Compound, System, Functional, Remark, Result
Mg solute at the Σ3 (112)[1-10] STGB in fcc Rh, 1 solute atom per 0.71 nm², GGA-PBEsol, the same calculation in r2SCAN missed its lab check, "lowest segregation energy, referenced to a substitutional site in bulk Rh (negative values favour segregation) -0.23 eV"
P at the Rh(111)/TiN(111) coincidence interface with Ti-terminated TiN, "1 solute per 1.00 nm², 16:13 surface unit cell match, twist angle 13.9°, TiN strain -0.4% and -0.4%", GGA-PBEsol, "not checked against measurements; an idealized interface, with no sites tried inside the TiN", "lowest segregation energy, referenced to a substitutional site in bulk Rh (negative values favour segregation) -0.65 eV"
P at the coincidence interface of Rh(111) with β-Si3N4(0001), "substituting on the most open Rh site, one solute atom per 1.56 nm², matched at 25:3 surface cells, rotated by 30°, Si3N4 strained by 2% and 2%", r²SCAN, "not checked against measurements; an idealized interface, with no sites tried inside the Si3N4", energy of the segregated solute minus that of the solute on a substitutional site in bulk Rh -1.08 eV
Al dopant at the coincident-lattice interphase boundary between Rh(111) and body-centred cubic Ta(110), "substituting on the most compressed Rh site, one solute atom per 0.75 nm², matched at 6:5 surface cells, rotated by 19.5°, Ta strained by -0.4% and -2.4%", r²SCAN, "not checked against measurements; an idealized interface, with no sites tried inside the Ta", energy of the segregated solute minus that of the solute on a substitutional site in bulk Rh 0.09 eV